Calculated properties

O diffusion along the coincidence interface of Cu(111) with two sheets of graphene, lattice-matched at 12:13 surface cells with a 16.1° twist, mismatch strain of -1.5% and -1.5% taken up by graphene by rev-vdW-DF2 (remark: the same calculation in r2SCAN missed its lab check; an idealized interface) -> energy of substitutional O above the most favourable O configuration there 0.86 eV, interstitial O energy relative to the most stable O site there 0.00 eV
amorphous In-Ga-Zn oxide (In:Ga:Zn = 3:1:2), In atom (bonded to 6 O; 3.72 Å from the defect) at an O vacancy with one H 2.3 Å away (charge -1; as H on metal; the missing O was bonded to 3 In and 1 Ga; the metals nearest to the vacant site are Ga at 1.8 Å, In at 2.1 Å, In at 2.3 Å, In at 2.7 Å and Zn at 3.0 Å) by r²SCAN (remark: such values missed their lab check, which had only other elements; a learned potential made the glass; the structure isn't a minimum in HSE06; it may ionize in a larger cell; metals trap two of the electrons, and in HSE06 such forms are almost never as stable as charge +1) -> quadrupole coupling constant C_Q of ¹¹⁵In -294 MHz, quadrupolar asymmetry 0.47
monoclinic hafnium oxide (P21/c), nitrogen–indium complex (NO–InHf), charge -1, spin 1/2, on the O site with 3 Hf at a mean 2.08 Å, about C1 symmetry, nucleus: O with 4 Hf at 2.14 to 2.26 Å, 2.99 Å from the atom with the most spin by r2SCAN on HSE06 geometries (remark: this charge is never the stable one) -> integrated spin magnetization in the atom's Voronoi volume 0.015 electrons
As2Se3 in non-crystalline form, reaction Se-Se + HF → Se-F + H-Se of one molecule with one Se-Se bond, bond with the minimum transition-state energy among those sampled by PBE0-D3(BJ) on r2SCAN+rVV10 geometries (remark: barely checked against measurements; a learned potential made the glass; probably about 0.2 eV too low, to judge by coupled cluster on molecules; the attacked bond doesn't fully break; a higher saddle may lie on the way) -> reaction barrier measured from the molecule's most stable state beside the bond 2.13 eV
C diffusion along the (11-21)[1-100] symmetric tilt grain boundary in hcp Ru by RPBE (remark: the same calculation in r2SCAN missed its lab check) -> segregation energy referenced to the solute's lowest-energy site in bulk Ru (negative values favor segregation) -0.30 eV
P diffusion into the Si-terminated C54-TiSi2(111) surface, axis order a < b < c, 1.5 P·nm⁻², most stable surface site → most stable subsurface site within the first 2.15 Å by rev-vdW-DF2 + harmonic transition-state theory (remark: not checked against measurements; the clean surface is partly reconstructed; the saddle leads to a state with a displaced host atom) -> base-10 logarithm of the rate constant in s⁻¹ at 200 °C -17.6, base-10 logarithm of the rate constant in s⁻¹ at 300 °C -12.4, base-10 logarithm of the rate constant in s⁻¹ at 400 °C -8.7
amorphous In-Zn oxide (In:Zn = 1:5), O atom (bonded to 2 In and 2 Zn; 3.62 Å from the defect) at an O vacancy holding one H (charge -1; as H on metal; the missing O was bonded to 1 In and 3 Zn; nearest metals Zn at 1.8 Å, Zn at 2.0 Å, Zn at 2.2 Å, In at 2.7 Å and Zn at 3.0 Å) by LAK on r2SCAN geometries (remark: such values missed their lab check; a learned potential made the glass; it may ionize in a larger cell; metals trap two of the electrons, and in HSE06 such forms are almost never as stable as charge +1; includes a lasting rearrangement of the glass; the sign means little, as η is near 1) -> ¹⁷O quadrupolar coupling constant C_Q 1.55 MHz
amorphous Ga-Zn-O with Ga:Zn = 5:1, O atom (bonded to 2 Ga and 1 Zn; 2.94 Å from the defect) at an O vacancy (charge +2; the missing O was bonded to 3 Ga; nearest metals Ga at 2.2 Å, Ga at 2.3 Å, Ga at 2.4 Å, Ga at 2.9 Å and Ga at 3.3 Å) by LAK on r2SCAN geometries (remark: such values missed their lab check; a learned potential made the glass) -> ¹⁷O quadrupolar coupling constant C_Q 4.86 MHz
clean α-Al2O3(1-102), C atom (in C3H9Si; bonded to 3 H and Si; one of 3 alike) of reacted SiMe3Cl (split into C3H9Si (on O) and Cl (on Al)), adsorbed at a surface density of 0.82 × 10¹⁴ per cm² by r2SCAN ΔSCF on r2SCAN+rVV10 geometries (remark: its lab check passed, but had no case like this; other products may be lower) -> C 1s binding energy (referenced to the vacuum level of the adsorbate-free surface, calibrated to one measured line) 289.55 eV
H interstitial in amorphous Ga-Sn-O (Ga:Sn = 1:1), q = -1, d(H–Sn) = 1.68 Å, d_min(H···O) = 2.29 Å by r²SCAN (remark: a learned potential made the glass; this method's wavenumbers just missed their lab check) -> frequency of the highest harmonic H mode 2036 cm-1, Bader charge on H -0.29 e
TaN(001)/a-Al2O3/TaN(001) stack, mean line of the regular Al atoms 3 to 5.5 Å from the metal in the amorphous Al2O3 in a stack by PBEsol on r2SCAN geometries (remark: one small model of the interface; the stack has a lower, rebuilt form; the frozen core made Al's shifts 12% off in test molecules) -> σ of the initial-state Al 2p core-level shifts over atoms 0.26 eV
Ge(100)-(2×1), with one SH and one H on each dimer, and every SH on the same side of the row, etch step (*Ge)2(*GeH)Ge(SH) + H2O(g) + H2O(g) → (*Ge)2(*GeH)Ge(OH) + H2O(g) + H2S(g) (H2O replacing SH, with a second H2O as the proton's relay), at a site where one Ge atom starts bonded to S at 2.26, Ge at 2.45, Ge at 2.46, Ge at 2.50 Å, 1.28 nm² cell by ωB97M-V//r2SCAN+rVV10 (remark: not checked against measurements) -> coadsorption energy of the two molecules before reaction (negative = bound) -1.01 eV, overall reaction energy, separated reactants to separated products 0.48 eV, energy of reaction at the most favorable site found, from isolated reactants to desorbed products 0.40 eV, ΔE_rxn (separated reactants → adsorbed products, before desorption) 0.29 eV, ΔE_des for both gaseous products 0.19 eV
reaction Al(C2H5)(hfac)* → Al(C2H5)* + hfac* on Al/Cu-terminated η2-CuAl(001) (axes b < c < a), hfac: hexafluoroacetylacetonate by RPBE//rev-vdW-DF2 (remark: only an estimate, as no saddle converged; further bonds break past the saddle) -> forward activation barrier from the adsorbed reactant 1.83 eV
C-doped monoclinic HfO2 (P21/c) with C on 1.56% of anion sites and charge-compensating vacancies on 1.56% of O sites, no applied stress or strain, modeled with a Hf32CO62 cell by HSE (remark: not checked against measurements) -> theoretical energy band gap (counting any defect levels) 3.70 eV
niobium nitride (Nb4N3) (I4/mmm), V_Nb–Cl complex, lowest-energy Nb site, Cl coordinated by 5 Nb and 8 N, vacancy formation energy included, Cl from HCl with H2 released, Nb referenced to the pure element by r²SCAN (remark: not checked against measurements) -> solution energy without ZPE correction 2.35 eV, dissolution energy including zero-point vibrational energy 2.35 eV
near-interface N dangling bond with mixed back bonds (two Ga, one Al) for SiO2 on polar-oriented Al0.25Ga0.75N, 0.8 Å into the Al0.25Ga0.75N from interface 2, the N face, (000-1), of Al0.25Ga0.75N against SiO2, total charge 0, reaction: N-H + H′2 → N-H′ + HH′ by HISS (remark: one path at one site in one model; not checked against measurements) -> energy of the reaction's starting structure, taking the isolated uncharged passivated site plus H2 in vacuum as zero 0.00 eV, energy of the transition state with respect to a lone neutral passivated site and a free H2 molecule 2.37 eV, energy of the reaction end point, taking the isolated charge-neutral passivated site plus H2(g) as zero 0.00 eV
the aqueous cleavage of the Ge-O bond of Ge(GeH3)2(OH)-OGeH3 (a cluster model of germanium's native oxide) by HF, 3 further explicit waters, etchant at 1 mol/L, an alternative to the lowest path found, associative path by LC-ωPBE-D3(BJ)/SMD//B3LYP-D4 (remark: this method missed its lab check) -> largest free energy barrier at 25 °C measured from the reactants or any preceding minimum 57.2 kJ/mol
Pd/Mo(110), single adatom at a close-packed step by GGA-PBEsol (remark: the same calculation in r2SCAN+rVV10 missed its lab check on barriers) -> upper-terrace surface diffusion activation energy, hop mechanism 0.469 eV, hopping activation energy along the base of the step 0.341 eV, descent saddle-point energy for the hop mechanism, relative to the upper-edge adsorption site 0.828 eV, ΔEES for the hopping mechanism, ETS(descent) − ETS(terrace) 0.496 eV, activation energy for step descent via the exchange mechanism, starting at the upper edge 1.048 eV, step-edge (Ehrlich–Schwoebel) barrier for interlayer exchange, descent saddle minus terrace saddle 0.716 eV
AlN(10-10) (one NH2 per top Al, one H per top N) after HCl adsorption of 8.6 nm⁻², surface area of 0.93 nm² per cell by r2SCAN+rVV10 (remark: a rebuilt layer, which a real surface needn't reach) -> mean Bader charge on the unmodified surface, lifted Al bonded to 3 added Cl 2.51 e, average Bader atomic charge after the modification, for lifted surface Al bonded to 3 of the added Cl 2.52 e
reaction H2O* + O* → 2 OH* on Al/Co-terminated CoAl(110) precovered with 6.6 AlCl per nm², in-plane cell area 0.91 nm² by r2SCAN+rVV10//rev-vdW-DF2 (remark: the same calculation in rev-vdW-DF2 missed its lab check on clean surfaces' barriers; an adsorbed state may be short-lived; the slab's lower magnetic state isn't used) -> activation energy relative to the separately adsorbed reactants 0.38 eV
amorphous Nb2O5, reaction Nb-O + CH3OH → Nb-OCH3 + H-O of one molecule with one Nb-O bond, at one 3.39 Å bond picked for a low transition state, with the attacked Nb bonded to 5 O, and the leaving O to 2 Nb at angles of 113° and 134° to the bond by transition-state theory on r2SCAN+rVV10 (remark: not checked against measurements; a learned potential made the glass; other bonds change too; rough, as the saddle's unstable mode wasn't resolved; the attacked bond doesn't fully break; no tunnelling or back reaction) -> log10(A/s⁻¹) at 25 °C (ZPE term included in A) 13.9, log10(A/s⁻¹) at 400 °C (ZPE term included in A) 13.4, log10(A/s⁻¹) at 900 °C (ZPE term included in A) 13.3
intermediate in the gas-phase exchange of ligands between RhCl3 and BBr3 to give RhBrCl2 and BBr2Cl, S = 0, new bonds formed and old bonds not yet broken by ωB97X-D3(BJ) -> Rh-Cl bond length (bond that breaks during the reaction) 2.49 angstrom, Rh-Cl MBO (bond broken on reaction) 0.43, B-Br bond length (bond that breaks during the reaction) 2.12 angstrom, B-Br MBO (bond broken on reaction) 0.78, d(Rh–Br) for the bond formed by the reaction 2.36 angstrom, MBO(Rh–Br) for the bond formed during the reaction 0.87
O dangling bond (backed by one Si) with added F near the interface of SiO2 on Si(001), 4.0 Å deep in a-SiO2, measured from interface 1 by HSE (remark: one site in one model; the site was built around H, so may be tight; a lower structure may be missing; the passivant doesn't stay bonded at the defect; the defect moves or rebonds away from this site; not checked against measurements) -> passivation energy relative to F2 molecules (negative if exothermic) with the Fermi level at Si midgap -1.08 eV, reaction energy ΔE of defect + HF → passivated defect + 1/2 H2 (Fermi level at Si midgap, negative when exothermic) 1.82 eV
tin-doped Hf0.5Zr0.5O2 in the polar Pca2_1 phase, Sn on 6.25% of cation sites, (111) film, εxx = εyy = +2%, single SQS cell (Hf15Zr15Sn2O64), lowest unconstrained switching pathway found, 32 f.u. switched by r²SCAN (remark: not checked against measurements) -> polarization switching barrier 38.0 meV per formula unit
lone Mn adatom on 1.5% biaxially compressed Rh(111) by GGA-PBEsol -> minimum adatom–Rh distance in the ground-state adsorption geometry 2.45 angstrom, adatom height at the lowest-energy site, relative to the outermost atom of the clean surface 1.91 angstrom, net atomic charge from Bader analysis at the most stable site 0.65 e, adatom spin moment magnitude (Hirshfeld) at the preferred adsorption site 4.17 μB, hcp−fcc hollow-site energy difference -0.040 eV
•O≡Hf3 center near the interface of a-HfO2 with single-layer WS2, 1.8 Å into the amorphous HfO2 from interface 1, total charge 0, reaction: O-H + H′2 → O-H′ + HH′ by HISS (remark: one path at one site in one model; an end point may not be fully relaxed; more than one step, with one saddle converged; not checked against measurements) -> activation energy for the reverse reaction, Ea,r 1.13 eV
2×1-reconstructed Si(001), otherwise H-terminated, reaction SbCl3(g) → SbCl2* + Cl* (dissociative adsorption) at neighbouring atoms of two dimers in one row (bare Si and bare Si), A = 2.36 nm² per surface cell by ωB97M-V//r2SCAN+rVV10 (remark: not checked against measurements) -> overall reaction energy, from the separated reactants to the product -3.49 eV
gas-phase ion-pair formation e⁻ + TeCl(OSiMe3) → TeCl⁻ + OSiMe3⁺ (rearranged) + e⁻ by CCSD(T)//ωB97X-D3(BJ) (remark: not checked against measurements) -> thermochemical onset at 0 K 6.63 eV
t-Hf0.5Zr0.5O2 (112) slab in vacuum (P42/nmc, 8 cation layers), 3 HF adsorbed on each side of the slab per 37 Å² cell, Hf and Zr on alternating planes, indexed to a 3.6 × 3.6 × 5.2 Å bulk cell by one-shot HSE06 on r2SCAN+rVV10 orbitals and geometries (remark: not checked against measurements; it may have no barrier to the lower form; sensitive to the arrangement of H; only metastable; the k-mesh can miss a band edge) -> mean electron affinity χ of the two faces, referenced to the bulk conduction band minimum 1.88 eV
nitrogen-on-oxygen substitutional defect in amorphous indium-gallium-zinc oxide (In:Ga:Zn molar ratio of 2:2:1), at the oxygen site bound to gallium at 1.85 and 1.86 Å and to indium at 2.25 Å before defect formation by HSE (remark: a learned potential made the glass; not checked against measurements, and a related check on crystals missed; a single hole may be bound too weakly; one site in one model) -> Ec − ε(+1/0) 0.59 eV, ε(+1/0) − Ev 1.86 eV
hexagonal lanthanum oxide (P-3m1), vacancy–sulfur complex (VO–SO), ground-state configuration along the migration path by GGA-PBEsol (remark: not checked against measurements) -> lowest of the three principal elastic dipole components, charge +2, Fermi level pinned to the VBM (positive = lattice dilation) 12.9 eV, intermediate principal value of the elastic dipole tensor (positive = expansive) for charge state +2, Fermi level at the VBM 15.4 eV, largest elastic dipole eigenvalue at charge +2, Fermi energy at the valence-band maximum (positive if the lattice expands) 16.6 eV
hydroxylated rutile SnO2(110), with 4.7 terminal OH and 4.7 bridging OH per nm², ordered monolayer of the silanetriol C6H8O3Si (O-H* + R-Si(OH)3 → O-Si(OH)2R* + H2O, R = phenyl) by rev-vdW-DF2 (remark: not checked against measurements; sensitive to the slab's thickness; the silanes aren't cross-linked; a small difference, which magnifies errors; at one density or more, includes a rearrangement of the surface) -> differential reaction energy per molecule from 3.11 to 4.66 molecules/nm² (negative = favorable) 0.2 eV